Simulation summary

When K3Pr2TmTe6 (space group C2/m) is calculated with r²SCAN+rVV10 shifted to the HSE06 gap, the long-wavelength refractive index is 2.50, the electronic dielectric constant is 6.27, the index of refraction at 589 nm is 2.83, the long-wavelength birefringence is 0.186, the birefringence Δn at 589 nm is 0.347 and the E_onset (direct absorption, α = 1/μm) is 2.70 eV.
We ran DFT-r2SCAN on Pr2AlGe6 (space group C2/m) and found that its Drude plasma energy ħΩ_p is 3.02 eV, its Fermi-surface rms average of v_F is 5.66 ×10⁵ m/s, its ρ_0λ product is 33.9 ×10⁻¹⁶ Ω m², its plasma frequency along the direction where it is lowest is 1.99 eV, its highest plasma frequency ω_p in any direction is 3.60 eV and its resistivity × MFP along the best axis is 24.7 ×10⁻¹⁶ Ω m².
When K6VBr8 (space group Fm-3m) is calculated with r²SCAN+U+rVV10, the formation energy from the elements is -1.80 eV atom⁻¹.
When Gd3ScO (space group Pm-3m) is calculated with DFT-r2SCAN, the net spin moment is 0.00 μB/atom.
We ran r²SCAN+U on CoMo2Sb2O10 (space group C2/c) and found that its electron band mass is 3.40 m0.
We ran DFT-r2SCAN on Li2PrCoH8 (space group P-3m1) and found that its formation energy from the elements is -0.46 eV atom⁻¹.
When Pr9Sb5O5 (space group P4/n) is calculated with r²SCAN+rVV10, the C16 is -18.1 GPa.
When Tl2CuBrCl3 (space group Immm) is calculated with r²SCAN+rVV10, the mean atomic volume is 27.0 Å³/atom.
We ran DFT-r2SCAN on Na7Y2(P3O10)(P2O7)2 (space group P2/c) and found that its average Bader charge of Na is 0.91 e, its average Bader charge of Y is 2.34 e, its average Bader charge of P is 3.87 e and its average Bader charge of O is -1.59 e.
When ZnGaAlSe4 (space group I-4) is calculated with DFT-r2SCAN, the C11 is 66.8 GPa, the C12 is 31.3 GPa, the C13 is 34.5 GPa, the C33 is 69.5 GPa, the C44 is 38.8 GPa and the C66 is 37.7 GPa.
When Ca5MnCl12 (space group C2/m) is calculated with r²SCAN+U+rVV10, the hull distance is 33 meV per atom and the crystallographic density D_x is 2.36 g cm⁻³.
We ran r²SCAN+rVV10 on C17H16ClNO2 (space group P-1) and found that its m_h* (6° from a) is 22 m0 and its effective mass of holes at an angle of 7° to [01−1] is 42 m0.
We ran DFT-r2SCAN on Ba4SrSn5O15 (space group R-3m) and found that its main component V_zz of the EFG tensor at Sr is -1.12 ×10²¹ V/m², its Sr-site field-gradient asymmetry parameter is 0.00, its magnitude of the Sr quadrupole coupling constant is 8.25 MHz and its maximum strontium nuclear quadrupole resonance (NQR) frequency is 1.38 MHz.
We ran DFT-r2SCAN on Sr2MnZn2As2O2 (space group I4/mmm) and found that its mean Sr Bader volume is 17.2 Å^3, its mean Mn Bader volume is 10.9 Å^3, its mean Zn Bader volume is 14.6 Å^3, its mean As Bader volume is 28.4 Å^3 and its mean O Bader volume is 13.8 Å^3.
We ran DFT-r2SCAN on La2ZnIrO6 (space group P21/c) and found that its m_h* along b is 2.7 m0, its m_h* (7° from a) is 4.9 m0 and its m_h at 7° to the (001) plane normal is 12 m0.
When CaW2Al4 (space group I4/mmm) is calculated with DFT-r2SCAN, the mean Ca Bader volume is 12.7 Å^3, the mean W Bader volume is 25.9 Å^3 and the mean Al Bader volume is 14.1 Å^3.